CoNiInSb (Pmma), -1.5% biaxial strain in the (100) plane / HSE06 (remark: doubtful: the cells may be in different spin or electronic states, so their differences needn't come from the stated change) / net magnetization: 0.36 μB per atom
CoNiAgCu (Pmm2), -0.5% uniaxial strain along [001] / r2SCAN / net magnetization: 0.64 μB per atom
Ca2Co2N3 (C2/m) / PBEsol (remark: doubtful) / net magnetization: 0.16 μB per atom
Co3NiCu2 (P4mm), +1% biaxial strain in the (001) plane / SCAN+rVV10 / net magnetization: 1.02 μB per atom
FePt2Ni (P4/mmm), -1.5% biaxial strain in the (001) plane / HSE06 / net magnetization: 1.40 μB per atom
Fe5CoPt4 (Cmmm), on the lattice of Fe5CoNi4 / r2SCAN / net magnetization: 1.65 μB per atom
NiAu (Pm-3m), on the lattice of PdAu / BEEF-vdW (remark: doubtful) / net magnetization: 0.18 μB per atom
Ni<sub>12</sub>AlAgCu<sub>2</sub> (P-1) / PBEsol / net magnetization: 0.30 μB per atom
V<sub>2</sub>Ti<sub>2</sub>O<sub>7</sub> (Fd-3m), on the lattice of Al2Ti2O7 / rSCAN / net magnetization: 0.36 μB per atom
SrRuO<sub>3</sub> (SRO) (I4/mcm) / optB86b-vdW / net magnetization: 0.34 μB per atom; vs experiment: SrRuO3 (orthorhombic): saturation moment per atom 0.28 μB (low temperature)
BaVF<sub>6</sub> (R-3m) / PBEsol / net magnetization: 0.12 μB per atom
UFeGa<sub>5</sub> (P4/mmm) / PBEsol / net magnetization: 0.16 μB per atom
Rb<sub>2</sub>VF<sub>4</sub> (I4/mmm), spins parallel / PBEsol / net magnetization: 0.43 μB per atom
Ni<sub>7</sub>Sn (P-6m2) / r2SCAN / net magnetization: 0.45 μB per atom
Mn<sub>2</sub>Pd<sub>5</sub>Cu (I4/mmm) / PBEsol / net magnetization: 1.07 μB per atom
MoNi<sub>3</sub>Co<sub>2</sub> (P-6m2) / r2SCAN / net magnetization: 0.91 μB per atom